Calculations on Nb3TiC3 (R3m) with MS0 yield an E_f of -0.55 eV per atom.

With MS-PBEl, we obtain for PbSn8Ge (P4/m) an E_f of 0.06 eV per atom.

With hybrid DFT (HSE06), we obtain for K3AlP2 (Ibam) an E_f of -0.56 eV per atom.

With DFT-LDA, we obtain for LaSeS (Cm) (remark: doubtful: it includes the strain energy of another functional's geometry) an E_f of -1.78 eV per atom.

Calculations on CrVNb4C2N4 (Cm) with optPBE-vdW yield an E_f of -0.80 eV per atom.

With TPSS, we obtain for TaW2N3 (R32) an E_f of -0.45 eV per atom.

With DFT (PBEsol), we obtain for Cd3ZnMg2Se2Te4 (C2) an E_f of -0.61 eV per atom.

With DFT (PBEsol), we obtain for Co2NiGe3 (C2/m) an E_f of -0.13 eV per atom.

Calculations on GaTi5 (Cmmm) with WC (remark: doubtful: it includes the strain energy of another functional's geometry) yield an E_f of -0.20 eV per atom.

Calculations on ScV2CrN (P4/mmm) with PET-OMat-S (machine-learned potential) yield an E_f of -0.35 eV per atom.

Calculations on MoNbTiP3 (R3) with DFT (PBEsol) yield an E_f of -1.03 eV per atom.

With SevenNet-0 (machine-learned potential), we obtain for Ga5P4Bi (R3m) an E_f of -0.29 eV per atom.

With HSE06+D3(BJ), we obtain for MoTaS3Te (P3m1) an E_f of -0.89 eV per atom.

Calculations on Zn3CdBe4Te8 (P3m1) with DFT (r2SCAN) yield an E_f of -0.46 eV per atom.

Calculations on Pt3Si2 (R-3m) with optPBE-vdW yield an E_f of -0.33 eV per atom.

With DFT-LDA, we obtain for AuAlS2 (I4/mcm) (remark: doubtful: it includes the strain energy of another functional's geometry) an E_f of -0.61 eV per atom.

With hybrid DFT (HSE06), we obtain for Tl2AsBi (I-42d) (remark: doubtful: it includes the strain energy of another functional's geometry) an E_f of 0.12 eV per atom.

With DFT (PBEsol), we obtain for Al2In2P3N (Pmm2) an E_f of -0.32 eV per atom.

With hybrid DFT (HSE06), we obtain for Al3MnTiZrHf (P3m1) (remark: doubtful: it includes the strain energy of another functional's geometry) an E_f of -0.35 eV per atom.

Calculations on MgTaIr2 (P4/mmm) with DFT (PBEsol) yield an E_f of -0.51 eV per atom.

Calculations on ZrAg2Cl6 (R-3) with r2SCAN+D3(BJ) yield an E_f of -1.49 eV per atom.

With DFT (PBEsol), we obtain for Hg2SiSeS3 (P1) an E_f of -0.39 eV per atom.

Calculations on HgAt2 (P42/nmc) with rVV10 yield an E_f of -0.32 eV per atom.

With vdW-DF3-opt2, we obtain for Ca2Na2SeTeF2 (P4mm) an E_f of -2.30 eV per atom.